DFT results

Calculations on CrMoB₄ (P6/mmm) (+2.25% strain along [11̄00], no Poisson relaxation) with GGA-PBE yield a computed band gap of 0.00 eV.

Calculations on Nb2WCN2 (P3m1) (+0.8% uniaxial strain along [0001]) with GGA-PBE yield a computed band gap of 0.00 eV.

Calculations on WTiCN (R3m) (at the lattice parameters of TiNbCN) with GGA-PBE yield a computed band gap of 0.00 eV.

Calculations on WSnO₅ (Pmn2₁) with GGA-PBEsol yield a computed band gap of 0.86 eV.

With GGA-PBEsol, we obtain for Al₄SbPS₃ (P6̄m2) a computed band gap of 0.00 eV.

With HSE06@PBE, we obtain for alpha-aluminium oxide ((0001)-plane biaxial strain: -1.2%) a computed band gap of 7.95 eV. Experimentally, unstrained Al2O3 (sapphire, R-3c) has a band gap of 9.0 eV (300 K).

Calculations on GaBNSb (Pmn2₁) with r2SCAN meta-GGA yield a computed band gap of 0.00 eV.

With SCAN, we obtain for VMoSe₄ (Pc) a computed band gap of 0.00 eV.